[HSE06] α-AlF3, Co interstitial (Co_i) (remark: the guest may have taken a host atom's site): r_min(Co–F), charge state q = +3 = 1.81 angstrom